First-principles data

[r²SCAN+rVV10] Cd2TeS in I-42d: bulk modulus = 52 GPa
[r²SCAN+rVV10] ScGeTe4 in Cmc21: bulk modulus = 26 GPa
[r2SCAN meta-GGA] VAu5 in Cmmm, No. 65: bulk modulus = 147 GPa
[r2SCAN meta-GGA] Ba3Zn5 in P63/mmc, No. 194: bulk modulus = 32 GPa
[r²SCAN+U] Mn2CrO4 in C2/c, No. 15: bulk modulus = 171 GPa
[r²SCAN+rVV10] C6H18ClN3O7S in P31c, No. 159: bulk modulus = 32 GPa
[r²SCAN+rVV10] C8H10CdClN5O2S2 in P21, No. 4: bulk modulus = 20 GPa
[r2SCAN meta-GGA] ScFe4B in P6/mmm: bulk modulus = 162 GPa
[r2SCAN meta-GGA] CaCu2GeSe4 in I-42m, No. 121: bulk modulus = 54 GPa
[r2SCAN meta-GGA] SrMg5Ag2 in Immm, No. 71: bulk modulus = 40 GPa
[r2SCAN meta-GGA] LaY2GaN in P4/mmm, No. 123: bulk modulus = 85 GPa
[r2SCAN meta-GGA] Ba(XeF2)5(AsF6)2 in Fmmm, No. 69: bulk modulus = 18 GPa
[r2SCAN meta-GGA] Ag(O2)F in C2221, No. 20: bulk modulus = 24 GPa
[r2SCAN meta-GGA] AgIn(BF4)2 in P-3, No. 147: bulk modulus = 12 GPa
[r²SCAN+U] Mn3Ta2O8 in I41/a, No. 88: bulk modulus = 137 GPa
[r²SCAN+rVV10] Sr2YZrAs4 in P2/m, No. 10: bulk modulus = 67 GPa
[r2SCAN meta-GGA] Zr3Pd in Cmcm, No. 63: bulk modulus = 108 GPa
[r2SCAN meta-GGA] Zr6RuZn in I4/mmm: bulk modulus = 113 GPa
[r2SCAN meta-GGA] Sr2MgIn2 in C2/m, No. 12: bulk modulus = 32 GPa
[r2SCAN meta-GGA] ZnGa2Sn2 in P4/mbm, No. 127: bulk modulus = 54 GPa
[r2SCAN meta-GGA] TaNb6 in I4/mmm, No. 139: bulk modulus = 179 GPa
[r2SCAN meta-GGA] Y4PdIn3 in P4/mmm, No. 123: bulk modulus = 68 GPa
[r2SCAN meta-GGA] HfZrRh2Sb2 in R3m, No. 160: bulk modulus = 151 GPa
[r2SCAN meta-GGA] CsCl-type PrCd: bulk modulus = 51 GPa
[r2SCAN meta-GGA] Eu2O2Br in C2/m, No. 12: bulk modulus = 56 GPa
[r2SCAN meta-GGA] BaSr in Cmmm, No. 65: bulk modulus = 10 GPa
[r2SCAN meta-GGA] shimazakiite-4O (Ca2B2O5): bulk modulus = 92 GPa
[r2SCAN meta-GGA] K2Nd2IrO7 in R-3c, No. 167: bulk modulus = 86 GPa
[r2SCAN meta-GGA] Zr3Pd2PtAl3 in P-62m, No. 189: bulk modulus = 152 GPa
[r2SCAN meta-GGA] Sc5Ga2As in Amm2: bulk modulus = 83 GPa
[r²SCAN+rVV10] CrSnSe3 in P21/m, No. 11: bulk modulus = 39 GPa
[r2SCAN meta-GGA] Ta2WGe6 in C222, No. 21: bulk modulus = 171 GPa